| Compound | Space group | Case | Method | Remark | Result |
|---|---|---|---|---|---|
| CdBe4Te5 | I-4m2 | (1110) surface, ending in Te over CdBe4Te3 | r²SCAN+rVV10 | - | outward relaxation of surface Te atoms relative to the slab center 0.26 Å |
| CsCl-type LuCd(111) | - | top layer a half layer of Cd, then Lu | r²SCAN | - | specific surface energy 1.3 J m⁻² |
| KDyS2 | R-3m | Co substitutional on Dy, under the most favorable growth conditions for the defect | r²SCAN+rVV10 with HSE06 band edges | further charges may be stable | formation energy E_f of the defect with charge +4 for a Fermi level at the top of the valence band 1.96 eV; formation energy E_f of the defect with charge +3 for a Fermi level at the top of the valence band 1.06 eV; formation energy E_f of the defect with charge +2 for a Fermi level at the top of the valence band 1.11 eV; formation energy E_f of the defect with charge +1 for a Fermi level at the top of the valence band 1.11 eV; formation energy E_f of the defect with charge 0 for a Fermi level at the top of the valence band 1.79 eV; formation energy E_f of the defect with charge -1 for a Fermi level at the top of the valence band 2.88 eV |
| L12 FeNi3 | Pm-3m | dilute-limit Mo incorporation | r²SCAN | it replaces Fe; with a chemical potential of -0.51 eV for the replaced atom | E_sol relative to the pure solute element 0.46 eV |
| tetradymite-type Bi2Te2Se | R-3m | neutral Bi vacancy, Bi-rich | r²SCAN+rVV10 | ends as Te on Bi's site beside a vacancy of Te | formation energy of the unrelaxed defect 2.87 eV |
| LaNi2Al5(103) | Immm | top layer Ni, then LaAl5 | r²SCAN | - | outward relaxation of surface Ni atoms relative to the slab center -0.45 Å |
| Ba7CaIr2O12(01-12) | R32 | top layer 2 Ba (out of Ba3Ca), then O and, on the other side, top layer BaCa (out of Ba3Ca), then O and O | r²SCAN | The ionisation energy lies outside the usual range, so it may be wrong | avg. surface energy γ_s 1.09 J m⁻²; isotropic part of the mean tensile surface stress 0.8 N/m |
| Ba2ZnN2(110) | I4/mmm | top layer Ba2ZnN2, then Ba2ZnN2 | r²SCAN | - | specific surface energy 0.4 J m⁻² |